Ta3W4Ti (Pmm2) by EAM (force field) => incompressibility 205 GPa
K2CdGeO4 (I-4) by DFT (PBEsol) => incompressibility 50 GPa
Mg2PbO4 (Fd-3m) by SevenNet-0 (machine-learned potential) => incompressibility 110 GPa
YZrN2 (P4/mmm) by DFT (PBEsol) => incompressibility 218 GPa
Pd2Si (P4/nmm) by PET-OMat-S (machine-learned potential) => incompressibility 162 GPa
Al2PdPt3Y2 (No. 156) by DFT (PBEsol) => incompressibility 135 GPa
BaMgGe (Pnma) by DFT (PBEsol) => incompressibility 36 GPa
Ag4TiMg3 (No. 123) by MACE-MPA-0 (machine-learned potential) => incompressibility 63 GPa
Sc4Ni3Mg (No. 229) by DFT (PBEsol) => incompressibility 95 GPa
Ga3Ni2CoZr3 (No. 189) by DFT (PBEsol) => incompressibility 157 GPa
PtZrBa2O6 (No. 225) by DFT (PBEsol) => incompressibility 177 GPa
VWGeSi3 (No. 8) by DFT (PBEsol) => incompressibility 197 GPa